| compound | space group | system | method | remark | result |
|---|---|---|---|---|---|
| tetragonal CuH2Ti2 | #139 | - | HSE | - | DOS near EF (about ±0.2 eV) 0.286 states/eV per atom |
| SrScAg2 | P4/mmm | - | r2SCAN+SOC | - | DOS near EF (about ±0.4 eV) 0.765 states/eV per atom |
| tetragonal SZr | #129 | Fe_Zr defect, 1/16 substitution | MACE-MPA-0 (machine-learned potential) | - | substitution energy 2.09 eV |
| monoclinic Au3Si2Sr | #12 | (100) slab, 21.9-Å-thick slab | HSE | - | calculated energy band gap 0.00 eV |
| L12 Pt3Ag | Pm-3m | Ca substituting for Ag, 1 in 8 | r²SCAN | - | lattice constant a 3.981 Å; mean dopant–neighbour distance over the 12 closest atoms 2.840 Å; ΔV/V (per-atom volumes) 0.997 % |
| Ge5Te6 | C2/m | (110) surface, 11.6 Å film | r²SCAN | - | surface energy 0.11 J m⁻² |
| Ag3AsSe4 | P-43m | Si substituting for As, 1 in 4 | GGA-PBEsol | - | substitution energy -1.22 eV |
| NbNi2Al3 | P4/mmm | - | r²SCAN | - | DOS near EF (about ±0.2 eV) 0.386 states/eV per atom |
| hexagonal ordered BaAgAs0.5Sb0.5 | #187 | (11-20) slab, 9.4-Å-thick slab | LDA | - | calculated direct band gap 0.446 eV |
| tetragonal Cr4Mo | #87 | (101) slab, 10.6-Å-thick slab | BEEF-vdW | - | DOS near EF (about ±0.2 eV) 1.014 states/eV per atom |
| Ta13W3 | Amm2 | neutral O interstitial, 32-atom cell, Ta-rich | HSE | doubtful: it includes the strain energy of another functional's geometry | defect formation enthalpy ΔHf -3.96 eV |
| Sc2SbS | Pnma | (001) surface, 13.1 Å film | SCAN+rVV10 | doubtful: it includes the strain energy of another functional's geometry | surface energy 1.61 J m⁻² |